TASK gives an In vacancy near the interface of pseudomorphic In0.5Ga0.5As on InP(001) (8.1 Å into the In0.5Ga0.5As from interface 1, at a site bonded to 4 As) (remark: one site in one model; the same calculation in HSE06 missed its lab check) an effective correlation energy U_eff at charge state -2 of 0.26 eV.
TASK gives C_Si in the vicinity of the SiO2/Si3N4 heterointerface (d = 1.8 Å from interface 2 into a-SiO2, first shell 1 N / 3 O) (remark: one site in one model; includes a wider rearrangement of the stack; its depth differs with its charge; the same calculation in HSE06 missed its lab check) an effective correlation energy U_eff at charge state -1 of -4.04 eV.
TASK gives an As vacancy near the pseudomorphic In0.5Al0.5As/In0.5Ga0.5As(001) interface (z = 6.6 Å into In0.5Ga0.5As, with z = 0 at interface 1, site surrounded by 2 Ga and 2 In nearest neighbours) (remark: one site in one model; the same calculation in HSE06 missed its lab check) an effective correlation energy U_eff at charge state +2 of -0.51 eV and an effective correlation energy U_eff at charge state +1 of 1.47 eV.
HISS gives interstitial-type C defect near the boundary of non-crystalline HfO2 on non-crystalline InGaZn4O7 (1.1 Å into the amorphous InGaZn4O7 from interface 2, bonded to 3 O at charge +4, bonded to 1 In + 2 O at charge 0) (remark: one site in one model; not converged with the cell's size; an unsure charge correction; its depth differs with its charge; the same calculation in HSE06 missed its lab check) an effective correlation energy U_eff at charge state +3 of -2.34 eV.
HSE06+D3(BJ) predicts that an interstitial H defect in the near-interface region of an amorphous SiO2/monolayer MoS2 stack (0.4 Å into monolayer MoS2 from interface 1, bonded to 1 O in charge state +1 and to 1 S in charge state -1) (remark: one site in one model; its depth differs with its charge; this method missed its lab check) has an effective correlation energy U_eff at charge state 0 of 0.23 eV.
HISS predicts that a Si vacancy near the Al2O3/4H-SiC(0001) interface (Al2O3/4H-SiC(0001) (Si face) interface 1, site in the 4H-SiC 3.3 Å from the interface, 4 C neighbours) (remark: one site in one model; the same calculation in HSE06 missed its lab check) has an effective correlation energy U_eff at charge state -2 of 0.41 eV and an effective correlation energy U_eff at charge state -3 of 0.63 eV.
HSE06 predicts that near-interface Hf_Si in the HfO2/Si(001) system (8.1 Å into the Si from interface 2, the lower (001) face of Si against HfO2, at a site bonded to 4 Si) (remark: one site in one model; includes a wider rearrangement of the stack; its depth differs with its charge) has an effective correlation energy U_eff at charge state +1 of -0.52 eV.
HSE06 gives a Si vacancy near the Al2O3/Si(001) interface (4.6 Å into the Si from interface 2, the lower (001) face of Si against Al2O3, at a site bonded to 4 Si) (remark: one site in one model; a nearby site is lower; a lower state of another sort isn't counted; not converged with the cell's size; this method missed its lab check) an effective correlation energy U_eff at charge state -1 of 0.07 eV and an effective correlation energy U_eff at charge state -2 of 0.62 eV.